According to vdW-DF-C09, Ni2Co3Pd (space group P-6m2) ((11-20) in-plane biaxial strain of -1.5%) has an average DOS within approximately ±0.2 eV of the Fermi level of 1.078 states/eV per atom, a spin polarization near the Fermi level of -70.69 % and a largest local spin magnetic moment μ_spin of 1.742 μ_B.
At the DFT-HSE06 level, In2AsN (space group P4/mmm) (under an applied pressure of 8 GPa) shows an average DOS within approximately ±0.2 eV of the Fermi level of 0.254 states/eV per atom and an average band velocity magnitude at E_F of 6.191 10⁵ m/s.
According to DFT-PBEsol, Ca4Pt2FeNiN2 (space group I4/mmm) has an average DOS within approximately ±0.2 eV of the Fermi level of 0.368 states/eV per atom, a spin polarization near the Fermi level of -11.18 % and a largest local spin magnetic moment μ_spin of 1.273 μ_B.
At the DFT-PBEsol level, vanadium(III) fluoride (space group Pm-3m) shows an average DOS within approximately ±0.2 eV of the Fermi level of 0.716 states/eV per atom, an average band velocity magnitude at E_F of 1.987 10⁵ m/s, a spin polarization near the Fermi level of 100 % and a largest local spin magnetic moment μ_spin of 1.609 μ_B.
At the DFT-HSE06 level, TiPd7 (space group Fm-3m) ((001) biaxial strain, ε_∥ = +3%, ε_⊥ = 0) shows an average DOS within approximately ±0.2 eV of the Fermi level of 0.595 states/eV per atom, an E_strained − E_unstrained of 29.89 meV atom⁻¹ and a half-trace of the in-plane stress tensor (compression negative) of 9.954 GPa.
According to TM, NbMo3 (space group P4/mmm) has an average DOS within approximately ±0.2 eV of the Fermi level of 0.533 states/eV per atom.
According to HSEsol, Ba2AuCu (space group R3m) (+2.4% uniaxial strain along [1-100]) has an average DOS within approximately ±0.2 eV of the Fermi level of 0.507 states/eV per atom, an average band velocity magnitude at E_F of 3.800 10⁵ m/s, an E_strained − E_unstrained of 2.474 meV atom⁻¹ and a uniaxial tensile stress (negative in compression) of 0.888 GPa.
At the DFT (LDA) level, BaMgAu2Ga (space group I-4m2) shows an average DOS within approximately ±0.2 eV of the Fermi level of 0.531 states/eV per atom.
According to DFT-HSE06, WPt2Ni (space group I4/mmm) (lattice parameters set to WRu2Ni values) has an average DOS within approximately ±0.2 eV of the Fermi level of 0.453 states/eV per atom, a spin polarization near the Fermi level of 14.71 % and a largest local spin magnetic moment μ_spin of 0.153 μ_B.
According to r2SCAN+rVV10, NiPd2In3 (space group P-3m1) (lattice parameters set to Pd2PtIn3 values) has an average DOS within approximately ±0.2 eV of the Fermi level of 0.392 states/eV per atom.
According to vdW-DF-cx, V3Ag (space group Cmmm) (lattice parameters set to Mo3Ag values) has an average DOS within approximately ±0.2 eV of the Fermi level of 1.220 states/eV per atom and an average band velocity magnitude at E_F of 2.452 10⁵ m/s.
According to DFT-HSE06, La2YTi (space group Pmmm) has an average DOS within approximately ±0.2 eV of the Fermi level of 0.865 states/eV per atom and an average band velocity magnitude at E_F of 4.586 10⁵ m/s.
According to DFT-PBEsol, Ti2VB2 (space group P4/mbm) has an average DOS within approximately ±0.2 eV of the Fermi level of 0.915 states/eV per atom, a Hill shear modulus of 157.4 GPa, a Hill-averaged Young's modulus of 379.8 GPa, a stiffness matrix element C11 of 425.4 GPa, a stiffness matrix element C12 of 116.0 GPa and a stiffness matrix element C13 of 123.2 GPa.
At the TPSS level, Bi3InO (space group Pm-3m) shows an average DOS within approximately ±0.2 eV of the Fermi level of 0.718 states/eV per atom.
According to rev-vdW-DF2, Sc2GeS (space group R-3m) has an average DOS within approximately ±0.2 eV of the Fermi level of 0.326 states/eV per atom and an average band velocity magnitude at E_F of 4.314 10⁵ m/s.
At the DFT-PBEsol level, NbAsP (space group P4/nmm) shows an average DOS within approximately ±0.2 eV of the Fermi level of 0.411 states/eV per atom, a Hill shear modulus of 71.09 GPa, a Hill-averaged Young's modulus of 184.8 GPa, a stiffness matrix element C11 of 198.6 GPa, a stiffness matrix element C12 of 132.4 GPa and a stiffness matrix element C13 of 109.0 GPa.
At the r2SCAN+SOC level, Pd2In3 (space group P-3m1) shows an average DOS within approximately ±0.2 eV of the Fermi level of 0.280 states/eV per atom.
According to DFT-PBEsol, LiAg2Si (space group Fm-3m) (lattice parameters set to LiCu2Si values) has an average DOS within approximately ±0.2 eV of the Fermi level of 0.191 states/eV per atom, an average band velocity magnitude at E_F of 12.50 10⁵ m/s, a polarization-averaged intraband plasma energy of 8.318 eV and a direction-averaged ρλ of 8.980 10⁻¹⁶ Ω m².
According to BEEF-vdW, Sc3S4 (space group I4/mmm) ((100) in-plane biaxial strain of +1.6%) has an average DOS within approximately ±0.2 eV of the Fermi level of 0.314 states/eV per atom, an E_strained − E_unstrained of 5.675 meV atom⁻¹ and a half-trace of the in-plane stress tensor (compression negative) of 2.850 GPa.
At the DFT-r2SCAN level, Ag3Ga (space group Pm-3m) ((111) in-plane biaxial strain of +0.8%) shows an average DOS within approximately ±0.2 eV of the Fermi level of 0.303 states/eV per atom, an average band velocity magnitude at E_F of 11.90 10⁵ m/s, an E_strained − E_unstrained of 1.070 meV atom⁻¹ and a half-trace of the in-plane stress tensor (compression negative) of 1.119 GPa.
At the mBEEF level, MnFe2 (space group Cmcm) ((100) in-plane biaxial strain of -2.4%) shows an average DOS within approximately ±0.2 eV of the Fermi level of 1.046 states/eV per atom.
At the DFT-r2SCAN level, W3RuN4 (space group P-3m1) shows an average DOS within approximately ±0.2 eV of the Fermi level of 0.542 states/eV per atom.
At the DFT-r2SCAN level, Hf2ZrRh (space group P4/mmm) (-1.6% uniaxial strain along [110]) shows an average DOS within approximately ±0.2 eV of the Fermi level of 0.863 states/eV per atom, an average band velocity magnitude at E_F of 3.594 10⁵ m/s, an E_strained − E_unstrained of 2.072 meV atom⁻¹ and a uniaxial tensile stress (negative in compression) of -2.090 GPa.
At the DFT-r2SCAN level, Ga2Al3N3P2 (space group R3m) shows an average DOS within approximately ±0.2 eV of the Fermi level of 0.052 states/eV per atom.
At the DFT-r2SCAN level, ScRh3B2 (space group P6/mmm) (+4.5% shear strain between [0001] and [1-100]) shows an average DOS within approximately ±0.2 eV of the Fermi level of 0.390 states/eV per atom, an E_strained − E_unstrained of 8.944 meV atom⁻¹ and a τ_shear of 5.049 GPa.
According to SOGGA, TiTa7 (space group P4/mmm) has an average DOS within approximately ±0.2 eV of the Fermi level of 1.504 states/eV per atom.
At the r2SCAN-L level, ruthenium monosilicide (space group Pnma) shows an average DOS within approximately ±0.2 eV of the Fermi level of 0.706 states/eV per atom and an energy relative to the CsCl-type phase of 24.33 meV atom⁻¹.
According to DFT-r2SCAN, BaLa2InN (space group P4/mmm) has an average DOS within approximately ±0.2 eV of the Fermi level of 0.642 states/eV per atom, a polarization-averaged intraband plasma energy of 2.446 eV, an ω_p (basal plane) of 2.484 eV, a direction-averaged ρλ of 31.58 10⁻¹⁶ Ω m² and a bulk resistivity × MFP, c direction of 33.88 10⁻¹⁶ Ω m².
At the MS1 level, CaGa3 (space group Pm-3m) shows an average DOS within approximately ±0.2 eV of the Fermi level of 0.411 states/eV per atom and an average band velocity magnitude at E_F of 10.23 10⁵ m/s.
At the optPBE-vdW level, 1T-PdSe2 (space group P-3m1) (at 4 GPa) shows an average DOS within approximately ±0.2 eV of the Fermi level of 0.428 states/eV per atom and an average band velocity magnitude at E_F of 5.689 10⁵ m/s.
At the DFT-HSE06 level, Ta2Mo3 (space group I4/mmm) (lattice parameters set to W2Mo3 values) shows an average DOS within approximately ±0.2 eV of the Fermi level of 0.407 states/eV per atom.
At the DFT-r2SCAN level, Y2ZnGe3 (space group P-6m2) shows an average DOS within approximately ±0.2 eV of the Fermi level of 0.251 states/eV per atom, a polarization-averaged intraband plasma energy of 3.861 eV, an ω_p (basal plane) of 4.319 eV, a Drude ħω_p (c-axis component) of 2.724 eV, a direction-averaged ρλ of 24.48 10⁻¹⁶ Ω m² and a basal-plane resistivity scaling figure of merit (ρ_0λ) of 20.06 10⁻¹⁶ Ω m².